crystal & space group & case & theory & remark & result \\
\hline
Ru2IrAg(110) & Pmmm & 4.5 Å thick film & PBE & - & density of states within about 0.2 eV of the Fermi energy 1.306 states/eV per atom \\
NiTeSe(11-20) & P3m1 & 9.3 Å thick film & PBE & - & density of states within about 0.2 eV of the Fermi energy 0.499 states/eV per atom \\
PdNiIn3(11-20) & P3m1 & 8.9 Å thick film & PBEsol & doubtful & density of states within about 0.2 eV of the Fermi energy 0.490 states/eV per atom \\
CsCl-type ruthenium monosilicide & - & - & PBEsol & doubtful & density of states within about 0.2 eV of the Fermi energy 0.129 states/eV per atom \\
Ru2Ir(0001) & P-3m1 & 19.7 Å thick film & WC & - & density of states within about 0.2 eV of the Fermi energy 1.103 states/eV per atom \\
rock-salt ZrN & Fm-3m & (001) surface, 11.5 Å film & RPBE & - & density of states within about 0.2 eV of the Fermi energy 0.350 states/eV per atom \\
VPtNi(010) & Imm2 & 7.3 Å thick film & RPBE & - & density of states within about 0.2 eV of the Fermi energy 1.296 states/eV per atom \\
L21 Co2ZrGa & - & - & r2SCAN & - & density of states within about 0.2 eV of the Fermi energy 0.346 states/eV per atom; mean magnitude of the group velocity on the Fermi surface 4.019 10⁵ m/s; spin polarisation in the vicinity of the Fermi level 85.01 %; largest single-site spin moment (m_max) 0.749 μ_B \\
NiCu5 & C2/m & (010) surface, 15.1 Å film & PW91 & doubtful & density of states within about 0.2 eV of the Fermi energy 0.446 states/eV per atom \\
HfTiSi4(010) & Amm2 & 7.2 Å thick film & PBEsol & - & density of states within about 0.2 eV of the Fermi energy 0.660 states/eV per atom \\
CuPbO2 & P4mm & 2D sheet, 1L nanosheet & LDA & - & density of states within about 0.2 eV of the Fermi energy 0.233 states/eV per atom \\
TaNbC2 & R-3m & - & PBEsol & - & density of states within about 0.2 eV of the Fermi energy 0.339 states/eV per atom; mean magnitude of the group velocity on the Fermi surface 7.454 10⁵ m/s \\
rock-salt lutetium monobismuthide(001) & - & 15.3 Å thick film & WC & - & density of states within about 0.2 eV of the Fermi energy 0.154 states/eV per atom \\
PtSn4(001) & Ccce & 6.4 Å thick film & PBEsol & - & density of states within about 0.2 eV of the Fermi energy 0.546 states/eV per atom \\
Sn5Sb & Cm & - & PBE & - & density of states within about 0.2 eV of the Fermi energy 0.519 states/eV per atom \\
WMoN(100) & I-4m2 & 4.2 Å thick film & r2SCAN & - & density of states within about 0.2 eV of the Fermi energy 0.797 states/eV per atom \\